Computed values

Crystal	Symmetry	System	Functional	Remark	Result
rutile GeO2	P42/mnm	Hg on Ge's site, charge +1, spin 1/2, about D2h symmetry, nucleus: O with 3 Ge at 1.86 to 1.89 Å, 4.38 Å from the atom with the most spin, mean of 2 alike	DD-PBE0 on HSE06 geometries	-	¹⁷O isotropic hyperfine coupling constant -12.5 MHz; ¹⁷O anisotropic HFCC A_aniso (A∥ = A_iso + 2A_aniso) -7.19 MHz; ¹⁷O CQ 8.12 MHz; integrated spin magnetization in the atom's Voronoi volume 0.039 electrons
monoclinic ZrO2	-	interstitial fluorine atom adjacent to substitutional germanium on the zirconium site, defect charge 0, electron spin 1/2, point symmetry ~C1	HSE06	a lower, rearranged state exists	total net spin on fluorine atoms 0.00 electrons; total net spin on germanium atoms 0.00 electrons; total net spin on oxygen atoms 1.04 electrons; total net spin on zirconium atoms -0.04 electrons
amorphous In-Ga-Zn oxide (In:Ga:Zn = 10:1:1)	-	Zn atom (bonded to 4 O; 3.64 Å from the defect) at interstitial H (charge -1; as H on metal; nearest metals In at 1.9 Å, In at 2.0 Å, Zn at 2.5 Å, In at 3.0 Å and In at 3.6 Å)	r²SCAN	such values missed their lab check; a learned potential made the glass; usually not the lowest form at this charge	⁶⁷Zn C_Q 21.6 MHz; EFG asymmetry parameter η 0.68
initially bare C-type (bixbyite) Y2O3(111) after 2-for-1 substitution of Br for O at 6.2 O sites per square nanometer	-	removal of one surface atom as YBr3(g), A = 1.94 nm² per surface cell	HSE06//r2SCAN+rVV10	not checked against measurements; a rebuilt layer, which a real surface needn't reach; an upper bound	energy required for removal at the least strongly held site found, any ligands being taken from the surface 1.75 eV
MgSiO3 (amorphous)	-	one Ar atom, at one cell's bottleneck, in a ring of 3 Mg, 3 Si and 6 O atoms, centred 2.03 Å from the nearest atom of the undisturbed glass, closest contact Ar to O 2.45 Å	r2SCAN on r2SCAN+rVV10 geometries	not checked against measurements; a learned potential made the glass; bonds of the glass change; one of the path's saddles is unconfirmed, so the barrier may be too low; a lower path may be missing	percolation barrier for permeation through the glass, measured from the free gas 3.40 eV; diffusion activation energy ED (maximum along the most favourable pathway through the glass, measured from the most stable site) 2.73 eV
α-cristobalite SiO2(101) with 4.9 single silanols per nm²	-	band of the Hf-O stretch of OH bonded to Hf (mixed with the motion of the slab's own bonds; the higher in wavenumber of 2 such; one mode per cell) at the reacting site after the step Hf-O-H* + SiH(NMe2)3 → Hf-O-SiH(NMe2)2* + HNMe2 (earlier: HfCl4 binds at O-H and loses Cl as HCl, then H2O replaces the grafted group's Cl with OH, releasing HCl (three times)), 1.6 nm² cell	r2SCAN+rVV10	the product may have lower forms	⟨d⟩ of the stretching bonds 1.933 Å; Cartesian harmonic force constant k coupling the two atoms along their bond 22.2 eV/Å²
hydroxylated anatase TiO2(001) surface (4.7 terminal OH/nm²)	-	C atom (in C4H11O3Ti; bonded to 3 H and C; one of 2 alike) of the adsorbed product of the step O-Ti(OEt)3* + H2O → O-Ti(OH)(OEt)2* + EtOH (earlier: Ti(OEt)4 monomer binds at O-H and loses OEt as EtOH), θ = 0.78 nm⁻²	PBEsol ΔSCF on r2SCAN+rVV10 geometries	its lab check passed, but had no case like this; the real surface's full reconstruction is left out; the product may have lower forms	C 1s binding energy (referenced to the vacuum level of the adsorbate-free surface, calibrated to one measured line) 289.93 eV
V_Ga near the interface of Al2O3 with the As-terminated (001) face of In0.5Ga0.5As	-	d = 8.3 Å from interface 1 on the In0.5Ga0.5As side, upper In0.5Ga0.5As (001) face with As termination contacting Al2O3, 4×As coordination	HSE06	one site in one model; not converged with the cell's size; a broken-symmetry spin state; this method missed its lab check	effective correlation energy U (negative for negative-U behavior), charge state -2 0.36 eV
monoclinic HfO2	-	interstitial lithium atom adjacent to substitutional titanium on the hafnium site, lowest-energy configuration for each charge state	HSE06	the supercell may bias an open shell's anisotropy; not checked against measurements	gradient of formation energy against tensile biaxial strain, (001) plane, charge -1, p-type limit (EF at VBM) -88 meV/%; strain derivative of the defect formation energy under uniaxial tension along [100], charge state -1, Fermi level at the VBM -79 meV/%
clean Al(111) surface after addition of 3.6 Br/nm²	-	recoil ejection of AlBr from the surface, kick along the outward normal to the group AlBr as a whole with ligands that it shared with its neighbours, which has 9 Al-Al and 1 Br-Al bonds to the surface and whose Al lies 2.66 Å below the highest atom, 0.83 nm² cell at 0 K	r²SCAN	this method missed its lab check on differences between elements' cohesive energies	unrelaxed binding energy of AlBr (cost of removal as a neutral unit, all atoms fixed) 2.72 eV
amorphous In-Ga-Zn oxide (In:Ga:Zn = 3:2:1)	-	Zn atom (bonded to 4 O; 2.47 Å from the defect) at interstitial H (charge -1; as a hydroxyl; nearest metals Zn at 2.2 Å, Zn at 2.4 Å, Zn at 2.5 Å, In at 3.0 Å and In at 3.1 Å)	HSE06 on r2SCAN geometries	such values missed their lab check; a learned potential made the glass; the structure isn't a minimum in HSE06; it may ionize in a larger cell; metals trap two of the electrons, and in HSE06 such forms are almost never as stable as charge +1	⁶⁷Zn C_Q 37.3 MHz
Mo	Im-3m	ordered substitutional alloy with Si occupying 1/16 of the Mo sites, uncharged Mo15Si ordered cell, symmetry Pm-3m, pulled along [100] under uniaxial stress	PBEsol	not checked against measurements; earlier instabilities weren't tested	ideal tensile strength (ITS, first local maximum in true stress) 25.1 GPa; critical engineering strain εc at peak tensile stress 12.5 %; solute-induced relative change in the host's ideal strength in tension -16.6 %
cubic BAs	-	substitutional iron on the boron site, net spin moment: 5 μB for charge 0, 4 μB for charge -1	HISS	the spin is unsure; this method missed its lab check	trap level Et − Ev (0/-) 0.53 eV; trap depth Ec − Et (0/-) 1.62 eV
one Ta atom on free-standing monolayer 1H-MoSe2 with a vacancy of one Mo and three of its Se neighbours (cut from the upper face)	-	-	HSE06+rVV10 on r2SCAN+rVV10 geometries	the same calculation in r2SCAN+rVV10 missed its lab check	E_sheet + E_free atom − E_sheet+atom at the most stable site 9.34 eV; ETS (through-sheet penetration, free atom = 0) -8.14 eV; most favourable site energy, adatom on the perfect sheet taken as zero -6.95 eV; energy change from an adatom on the pristine sheet to the transition state for crossing the sheet -5.74 eV
a-InGaO (In:Ga = 1:5)	-	Ga atom (bonded to 4 O; 3.55 Å from the defect) at an O vacancy holding one H (charge -1; as H on metal; the missing O was bonded to 1 In and 2 Ga; nearest metals Ga at 1.3 Å, Ga at 1.8 Å, In at 2.4 Å, Ga at 3.1 Å and Ga at 3.6 Å)	HSE06 on r2SCAN geometries	such values missed their lab check; a learned potential made the glass; the structure isn't a minimum in HSE06; it may ionize in a larger cell; metals trap two of the electrons, and in HSE06 such forms are almost never as stable as charge +1	⁷¹Ga C_Q 21.7 MHz
wurtzite BeO	P63mc	vacancy of O, net spin 0 μB at charge +2 and 1 μB at charge +1	HSE06	-	trap level Et − Ev (2+/+) 4.03 eV; trap depth Ec − Et (2+/+) 5.53 eV